According to r2SCAN+rVV10, W_{Mo} (8-fold site) in a sheet of MoSTe (1-in-12 replacement) has an IP of 5.34 eV.

At the HSEsol level, a 2D sheet of Hf2SnS5Se shows an IP of 6.88 eV.

At the r2SCAN+D3(BJ)-ATM level, MgLaNO(100) (Pca2_1) (5.7-Å-thick slab) shows an IP of 3.43 eV.

At the HISS level, ordered Hf0.5Ti0.5Se2(110) (Imma) (5.2-Å-thick slab) shows an IP of 6.34 eV.

At the HSE level, CsMgBi(100) (P4/nmm) (12.5-Å-thick slab) shows an IP of 3.43 eV.

According to GGA-PBEsol, ordered HgSe0.2Te0.8(100) (I-4) (15.3-Å-thick slab) has an IP of 5.05 eV.

According to r²SCAN, Te_{S} (next to 1 Sn and 2 Ti) in a sheet of Hf2Ti2SnS10 (1-in-30 replacement) has an IP of 6.40 eV.

At the N12 level, TlCdBr3(010) (Pnma) (6.1-Å-thick slab) shows an IP of 6.51 eV.

According to HSE, the (11-20) surface of Y2SSeH2 (P-3m1) (9.4 Å film) has an IP of 5.42 eV.

According to PBEsol+D3(BJ), the (100) surface of MgZn2SSe2 (Imm2) (9.9 Å film) has an IP of 5.81 eV.

According to WC, the (010) surface of Mg2TaN3 (C2/m) (9.2 Å film) has an IP of 4.64 eV.

According to optPBE-vdW, RbSb2Se4(110) (P-1) (10.6-Å-thick slab) has an IP of 4.74 eV.